Calculated properties

compound & symmetry & case & theory & result \\
\hline
MnNi6Mg & P-6m2 & - & r2SCAN-L & DOS within ~0.2 eV of E$_{F}$ 0.806 states/eV per atom; spin polarisation near the Fermi level -49.70 %; max. atomic spin moment m$_{s}$ 3.444 Bohr magnetons \\
cubic MgNV$_{3}$ & #221 & - & DFT (LDA) & DOS within ~0.2 eV of E$_{F}$ 1.522 states/eV per atom; max. atomic spin moment m$_{s}$ 0.000 Bohr magnetons \\
orthorhombic MgPd$_{2}$Zr & #65 & - & DFT-HSE06 & DOS within ~0.2 eV of E$_{F}$ 0.459 states/eV per atom \\
AlB2-type Si$_{2}$Y & - & - & LDA+SOC & DOS within ~0.2 eV of E$_{F}$ 0.583 states/eV per atom; mean carrier speed at the Fermi energy 6.996 10⁵ m/s \\
W2Co3Cu & R-3m & on the lattice of Nb2Co3Cu & DFT-PBEsol & DOS within ~0.2 eV of E$_{F}$ 1.391 states/eV per atom; spin polarisation near the Fermi level -21.07 %; polycrystalline shear modulus in the Voigt-Reuss-Hill approximation 115.3 GPa; Hill Young's modulus E$_{H}$ 295.2 GPa; C11 395.1 GPa; C12 150.3 GPa \\
tetragonal MgNi$_{2}$Sc$_{3}$ & #123 & - & LDA (VWN) & DOS within ~0.2 eV of E$_{F}$ 0.818 states/eV per atom \\
monoclinic AuNaTe$_{2}$ & #12 & - & optPBE-vdW & DOS within ~0.2 eV of E$_{F}$ 0.189 states/eV per atom; mean carrier speed at the Fermi energy 7.963 10⁵ m/s \\
Ti8Ir & I4/mmm & at 4 GPa & MS0 & DOS within ~0.2 eV of E$_{F}$ 1.630 states/eV per atom \\
tetragonal Al$_{4}$CuRu & #123 & (001)-plane biaxial strain: +2.25% & DFT-PBEsol & DOS within ~0.2 eV of E$_{F}$ 0.444 states/eV per atom; mean biaxial stress (tension positive) 3.689 GPa \\
trigonal Ag$_{3}$Ba$_{2}$NiSi$_{2}$ & #156 & - & DFT-HSE06 & DOS within ~0.2 eV of E$_{F}$ 0.318 states/eV per atom \\
monoclinic Co$_{4}$Rh$_{4}$W & #8 & (100)-plane biaxial strain: -1% & HSE12 & DOS within ~0.2 eV of E$_{F}$ 0.359 states/eV per atom; spin polarisation near the Fermi level -34.08 %; max. atomic spin moment m$_{s}$ 2.304 Bohr magnetons \\
tetragonal Al$_{3}$PtRu$_{2}$ & #123 & 5 GPa & rMGGAC & DOS within ~0.2 eV of E$_{F}$ 0.374 states/eV per atom \\
trigonal As$_{3}$B$_{2}$Ga$_{2}$Sb & #156 & (10$\bar{1}$0)-plane biaxial strain: -1% & DFT-HSE06 & DOS within ~0.2 eV of E$_{F}$ 0.121 states/eV per atom; ΔE vs. the undeformed cell 1.514 meV per atom; mean biaxial stress (tension positive) -1.765 GPa \\
orthorhombic Al$_{3}$Co$_{3}$TaW & #25 & - & DFT-HSE06 & DOS within ~0.2 eV of E$_{F}$ 0.284 states/eV per atom; spin polarisation near the Fermi level 20.43 %; max. atomic spin moment m$_{s}$ 1.978 Bohr magnetons \\
HfTiRu3 & P4mm & - & DFT-PBEsol & DOS within ~0.2 eV of E$_{F}$ 1.149 states/eV per atom \\
RuPd2NiSi4 & Pm & -0.5% uniaxial strain along [010] & r2SCAN-L & DOS within ~0.2 eV of E$_{F}$ 0.231 states/eV per atom \\